Crystal; Space group; Case; Theory; Remark; Result
amorphous solid Ni54Al36O10; -; generated by melt quenching; r2SCAN on PBEsol geometries; "its elements have begun to separate, so it may depend on the cell's size; a learned potential made the glass"; electronic DOS N(ε_F) per atom 0.54 states/(eV atom)
OsSi; Pm-3m; free-standing 0.62 nm thick (110) film, 3 atomic layers; r2SCAN; -; g(E_F), electronic density of states per atom at the Fermi level 0.492 states/(eV atom)
Ru2Al3; I4/mmm; free-standing 0.66 nm thick (101) film, 11 atomic layers, both faces Al-terminated and cut 0.58 Å above the next Al layer; PBEsol + non-self-consistent spin-orbit coupling on rescaled r2SCAN geometries; -; g(E_F), electronic density of states per atom at the Fermi level 0.334 states/(eV atom)
CoSi2; Fm-3m; randomly placed Ir atoms on Co sites, 2.9 per 100 lattice sites, or 9% of the Co sites; PBEsol; -; g(E_F), electronic density of states per atom at the Fermi level 0.32 states/(eV atom)
amorphous Ru54Ta36C10; -; melt-quenched; r2SCAN on PBEsol geometries; a learned potential made the glass; electronic DOS N(ε_F) per atom 0.69 states/(eV atom)
rhodium; Fm-3m, cubic; Pd randomly substituted for Rh, c = 25.0/100 per lattice site; r2SCAN on PBEsol geometries; -; g(E_F), electronic density of states per atom at the Fermi level 1.4 states/(eV atom)
OsAl; Pm-3m, cubic; freestanding 0.96-nm-diameter nanowire oriented along the [100] direction, 16 atoms per unit cell, composition Al8Os8; RPBE on rescaled r2SCAN geometries; partly reconstructed from the ideal cut; g(E_F), electronic density of states per atom at the Fermi level 0.891 states/(eV atom)
amorphous solid Ru30W45C25; -; generated by melt quenching; PBEsol; a learned potential made the glass; electronic DOS N(ε_F) per atom 0.59 states/(eV atom)
niobium arsenide; I41md, tetragonal; freestanding 0.69-nm-thick (100)-oriented thin film, 4-atomic-layer-thick film; RPBE on rescaled r2SCAN geometries; functionals differ widely on its moments; g(E_F), electronic density of states per atom at the Fermi level 0.877 states/(eV atom)
titanium nitride; Fm-3m, cubic; F randomly substituted for N, 12.0 defects per 100 lattice sites, i.e. 24% of the N sublattice; PBEsol; -; g(E_F), electronic density of states per atom at the Fermi level 0.48 states/(eV atom)
ditantalum nitride; P-3m1, trigonal; Ru randomly substituted for Ta, 3.0 defects per 100 lattice sites, i.e. 5% of the Ta sublattice; r2SCAN on PBEsol geometries; -; g(E_F), electronic density of states per atom at the Fermi level 0.39 states/(eV atom)
amorphous solid Ru65Ta35; -; generated by melt quenching; r2SCAN on PBEsol geometries; a learned potential made the glass; electronic DOS N(ε_F) per atom 0.77 states/(eV atom)
ZrN; Fm-3m; randomly placed Cu atoms on Zr sites, 12.0 per 100 lattice sites, or 24% of the Zr sites; r2SCAN on PBEsol geometries; "the lattice partly rebuilt itself on relaxing; not fully relaxed"; g(E_F), electronic density of states per atom at the Fermi level 0.16 states/(eV atom)
iridium; Fm-3m, cubic; Cu randomly substituted for Ir, c = 5.8/100 per lattice site; r2SCAN on PBEsol geometries; -; g(E_F), electronic density of states per atom at the Fermi level 0.87 states/(eV atom)
scandium trialuminide; Pm-3m, cubic; Ag randomly substituted for Al, 12.0 defects per 100 lattice sites, i.e. 16% of the Al sublattice; PBEsol; -; g(E_F), electronic density of states per atom at the Fermi level 0.36 states/(eV atom)
Os2Al3; I4/mmm, tetragonal; freestanding 2.83-nm-thick (001)-oriented thin film, 20 atomic planes, both surfaces ending in Al 1.26 Å above the adjacent Os plane as cut; PBEsol on rescaled r2SCAN geometries; -; g(E_F), electronic density of states per atom at the Fermi level 0.292 states/(eV atom)
amorphous solid VSi2; -; melt-and-quench model, FM starting guess for the moments; PBEsol; "not fully relaxed; a learned potential made the glass"; "electronic DOS N(ε_F) per atom 0.60 states/(eV atom); energy above the P6222 crystal 0.384 eV/atom"
copper dialuminide; I4/mcm, tetragonal; randomly located fluorine interstitial defects (F_i), c = 6.2/100 per lattice site; PBEsol; -; g(E_F), electronic density of states per atom at the Fermi level 0.32 states/(eV atom)
TiSi2; Fddd; randomly placed Cl atoms on Si sites, 11.9 per 100 lattice sites, or 18% of the Si sites; LDA on PBEsol geometries; -; g(E_F), electronic density of states per atom at the Fermi level 0.44 states/(eV atom)
ruthenium aluminide; Pm-3m, cubic; Zn randomly substituted for Ru, 2.8 defects per 100 lattice sites, i.e. 6% of the Ru sublattice; LDA on PBEsol geometries; -; g(E_F), electronic density of states per atom at the Fermi level 0.72 states/(eV atom)
amorphous solid W72Si18C10; -; generated by melt quenching; r2SCAN on PBEsol geometries; a learned potential made the glass; electronic DOS N(ε_F) per atom 0.50 states/(eV atom)
Pt2Al3; P-3m1, trigonal; freestanding 0.44-nm-thick (10-10)-oriented thin film, 4-atomic-layer slab with two Al-terminated surfaces; r2SCAN; -; g(E_F), electronic density of states per atom at the Fermi level 0.309 states/(eV atom)